1. 6L WSe2 (AbA/BcB/CaC/AbA/CaC/BcB), atomic planes listed from the bottom, A/B/C for anions and a/b/c for cations: optB86b-vdW (remark: not checked against measurements) atom-averaged electrostatic potential of layer 2 minus that of layer 1 (counting from the bottom) -41.0 mV, atom-averaged electrostatic potential of layer 3 minus that of layer 2 (counting from the bottom) -50.7 mV, atom-averaged electrostatic potential of layer 4 minus that of layer 3 (counting from the bottom) -48.8 mV, atom-averaged electrostatic potential of layer 5 minus that of layer 4 (counting from the bottom) 48.9 mV, atom-averaged electrostatic potential of layer 6 minus that of layer 5 (counting from the bottom) 41.0 mV